Calculated properties

Q: What does HSE06 on r2SCAN geometries give for an O atom (bonded to 2 In and 2 Ga at 1.89 to 2.40 Å) in a-InGaZnO (In:Ga:Zn = 2:1:1) (defect-free, melt-quenched sample 1) (remark: such values missed their lab check; a learned potential made the glass)?
A: The oxygen-17 quadrupolar coupling C_Q is 3.66 MHz.

Q: What does r²SCAN give for an O atom (neighbours Ga at 1.90 Å (which has 5 O), Ga at 1.91 Å (4 O), In at 2.25 Å (6 O), In at 2.43 Å (6 O); 3.97 Å from the defect) at an O vacancy (charge +2; the missing O was bonded to 1 In and 2 Ga; nearest metals Ga at 2.1 Å, In at 2.4 Å, Ga at 2.6 Å, In at 3.3 Å and In at 3.3 Å) in a-In-Ga-O (cation ratio In:Ga = 2:1) (remark: such values missed their lab check; a learned potential made the glass; the sign means little, as η is near 1)?
A: The oxygen-17 quadrupolar coupling C_Q is 3.32 MHz and the η_Q is 0.93.

Task: estimate the LAK on r2SCAN geometries result for an O atom (bonded to 1 In and 2 Zn; 3.97 Å from the defect) at interstitial H (charge +1; as a hydroxyl; nearest metals Zn at 2.4 Å, Zn at 2.5 Å, In at 2.6 Å, Ga at 2.6 Å and In at 2.7 Å) in a-InGaZnO (In:Ga:Zn = 1:3:2) (remark: such values missed their lab check; a learned potential made the glass).
Answer: oxygen-17 quadrupolar coupling C_Q 4.23 MHz

Task: estimate the r²SCAN result for an O atom (bonded to 1 In, 1 Ga and 1 Zn; 2.11 Å from the defect) at an O vacancy (charge +2; the missing O was bonded to 2 In, 1 Ga and 1 Zn; nearest metals Zn at 1.9 Å, Ga at 2.0 Å, In at 2.3 Å, In at 3.1 Å and In at 3.6 Å) in amorphous InGaZnO4 of low density (5.24 g/cm³) (remark: such values missed their lab check; a learned potential made the glass; includes a lasting rearrangement of the glass).
Answer: oxygen-17 quadrupolar coupling C_Q 4.56 MHz and η_Q 0.57

Q: What does r²SCAN give for an O atom (bonded to 2 Ga and 1 Zn; to 1 In and 2 Ga without the defect; 2.55 Å from the defect) at interstitial H (charge +1; as a hydroxyl; nearest metals In at 2.5 Å, In at 2.6 Å, Zn at 2.7 Å, In at 2.8 Å and Zn at 2.8 Å) in a-InGaZnO (In:Ga:Zn = 1:1:2) (remark: such values missed their lab check; a learned potential made the glass)?
A: The oxygen-17 quadrupolar coupling C_Q is -4.16 MHz and the η_Q is 0.67.

Task: estimate the r²SCAN result for an O atom (bonded to 2 In and 1 Zn; 2.98 Å from the defect) at interstitial H (charge -1; as a hydroxyl; nearest metals In at 2.3 Å, Zn at 2.5 Å, In at 2.6 Å, Zn at 2.8 Å and In at 2.9 Å) in a-InGaZnO (In:Ga:Zn = 4:2:3) (remark: such values missed their lab check; a learned potential made the glass; metals trap two of the electrons, and in HSE06 such forms are almost never as stable as charge +1; includes a lasting rearrangement of the glass).
Answer: oxygen-17 quadrupolar coupling C_Q 5.58 MHz and η_Q 0.08

Q: What does LAK on r2SCAN geometries give for an O atom (bonded to 2 In and 2 Zn; 2.68 Å from the defect) at interstitial H (charge -1; as H on metal; nearest metals In at 2.1 Å, In at 2.2 Å, In at 2.2 Å, In at 2.9 Å and Zn at 2.9 Å) in a-InGaZnO (In:Ga:Zn = 5:1:6) (remark: such values missed their lab check; a learned potential made the glass; usually not the lowest form at this charge)?
A: The oxygen-17 quadrupolar coupling C_Q is 2.90 MHz.

Task: estimate the LAK on r2SCAN geometries result for an O atom (bonded to 3 In; 3.00 Å from the defect) (the lower in coupling of 2 such) at an O vacancy (charge 0; the missing O was bonded to 3 In and 1 Zn; nearest metals Zn at 1.6 Å, In at 2.0 Å, In at 2.2 Å, In at 2.4 Å and In at 3.6 Å) in a-InGaZnO (In:Ga:Zn = 5:1:3) (remark: such values missed their lab check; a learned potential made the glass; it may ionize in a larger cell).
Answer: oxygen-17 quadrupolar coupling C_Q 3.72 MHz

Task: estimate the r²SCAN result for an O atom (bonded to 4 Zn; 2.90 Å from the defect) at an O vacancy (charge +2; the missing O was bonded to 1 In and 3 Zn; nearest metals Zn at 2.4 Å, Zn at 2.4 Å, Zn at 2.4 Å, In at 2.6 Å and Zn at 3.1 Å) in a-InGaZnO (In:Ga:Zn = 1:1:4) (remark: such values missed their lab check; a learned potential made the glass; includes a lasting rearrangement of the glass).
Answer: oxygen-17 quadrupolar coupling C_Q 3.91 MHz and η_Q 0.45

Q: What does HSE06 on r2SCAN geometries give for an O atom (bonded to 3 In and 1 Ga; 2.69 Å from the defect) at an O vacancy holding two H (charge 0; as two H on metals; the missing O was bonded to 2 In, 1 Ga and 1 Zn; nearest metals Ga at 2.2 Å, Zn at 2.2 Å, In at 2.2 Å, In at 2.3 Å and In at 3.6 Å) in a-InGaZnO (In:Ga:Zn = 10:1:1) (remark: such values missed their lab check; a learned potential made the glass)?
A: The oxygen-17 quadrupolar coupling C_Q is 2.87 MHz.

Q: What does r²SCAN give for an O atom (bonded to 3 In and 1 Zn; 2.73 Å from the defect) at an O vacancy holding one H (charge -1; as H on metal; the missing O was bonded to 4 In; nearest metals In at 1.9 Å, In at 2.1 Å, In at 2.3 Å, In at 2.6 Å and Zn at 3.1 Å) in a-In-Zn-O (cation ratio In:Zn = 1:1) (remark: such values missed their lab check; a learned potential made the glass; it may ionize in a larger cell; metals trap two of the electrons, and in HSE06 such forms are almost never as stable as charge +1)?
A: The oxygen-17 quadrupolar coupling C_Q is 1.99 MHz and the η_Q is 0.36.

Task: estimate the LAK on r2SCAN geometries result for an O atom (bonded to 1 In and 2 Ga at 1.82 to 2.16 Å) in amorphous In-Ga oxide (In:Ga = 1:1) (defect-free, quenched sample 3) (remark: such values missed their lab check; a learned potential made the glass).
Answer: oxygen-17 quadrupolar coupling C_Q 4.74 MHz